First-principles data

Task: estimate the DFT (LDA) result for B1 CdTe.
Answer: near-Fermi-level density of states (DOS, window half-width ≈ 0.2 eV) 0.427 states/eV per atom, mean Fermi speed 6.097 10⁵ m/s, GH 27.94 GPa, E_Hill 73.46 GPa, energy relative to wurtzite 50.65 meV per atom and νH 0.315
As measured, CdTe (F-43m) has a shear modulus of 14.2 GPa and a Young's modulus of 38.4 GPa. As measured, CdTe (zincblende, F-43m) has a Poisson's ratio of 0.41.

Task: estimate the DFT-r2SCAN result for CuMn₇C₂ in P4/mmm, tetragonal (remark: doubtful: it includes the strain energy of another functional's geometry).
Answer: formation energy 0.3 eV atom⁻¹

Task: estimate the DFT-PBEsol result for a freestanding sheet of PtMoS₄ (remark: doubtful: it includes the strain energy of another functional's geometry).
Answer: formation energy -0.3 eV atom⁻¹

Task: estimate the PBE+D3(BJ) result for TaWMo₂Se₈ in Pmm2, orthorhombic (-1.2% biaxial strain in the (010) plane).
Answer: length of lattice vector a 3.278 Å, lattice constant b 12.69 Å, unit cell dimension c 5.684 Å, calculated density 8.348 g/cm3, mean nearest-neighbor separation 2.535 Å and shortest W nearest-neighbour distance 2.530 Å

Q: What does SevenNet-0 (machine-learned potential) give for TaRhCu₂ in P4/mmm, tetragonal?
A: The cell volume per atom is 14 Å³ per atom.

Task: estimate the DFT-r2SCAN result for CoMn₃Te₄ in C2/m, monoclinic.
Answer: net magnetization 0.3 μB per atom

Q: What does MACE-MPA-0 (machine-learned potential) give for TlMnF₃ in Pm-3m, cubic (remark: not the ground state)?
A: The incompressibility is 60 GPa.

Task: estimate the DFT (LDA) result for Hg₃S₂Se in P-3m1, trigonal (on the lattice of Pb3S2Se).
Answer: calculated E_gap 0.0 eV

Q: What does PET-OMat-S (machine-learned potential) give for MgZnGaAl₃O₈ in R3m, rhombohedral?
A: The cell volume per atom is 10 Å³ per atom.

Q: What does DFT-PBEsol give for wurtzite BeO in P6₃mc, hexagonal (-1.5% uniaxial strain along [0001])?
A: The static dielectric constant κ is 7.
When unstrained BeO (P63mc) is measured, the static permittivity is 6.5 (ceramic, at 1 MHz).

Q: What does DFT-PBEsol give for Cd₃In₂O₆ in Cm, monoclinic (on the lattice of Cd3Ga2O6)?
A: The mean nearest-neighbor separation is 2.070 Å and the mean radius of the first coordination shell around the indium site is 2.086 Å.

Q: What does HSE06@PBE give for SiSn in R-3m, rhombohedral?
A: The calculated min. direct gap is 0.964 eV.

Q: What does DFT-PBE give for Pt₄S₅Se₃ in Pm, monoclinic (remark: doubtful: it includes the strain energy of another functional's geometry)?
A: The formation energy is -0.4 eV atom⁻¹.

Q: What does SevenNet-l3i5 (machine-learned potential) give for NbTaC₂ in P4/mmm, tetragonal?
A: The formation energy is -0.6 eV atom⁻¹.

Q: What does DFT-PBE give for GaAlSb2 in P3m1?
A: The length of lattice vector a is 4.388 Å, the unit cell dimension c is 7.229 Å, the calculated density is 4.686 g/cm3 and the mean nearest-neighbor separation is 2.692 Å.

Task: estimate the PET-MAD-S 1.6 (machine-learned potential) result for MgAl in P4/mmm, tetragonal.
Answer: c44 34.67 GPa, νH 0.232, polycrystalline P-wave velocity 6.778 km s⁻¹, S-wave velocity of the polycrystalline material 4.005 km s⁻¹ and Debye temperature ΘD from the average sound velocity 497.1 K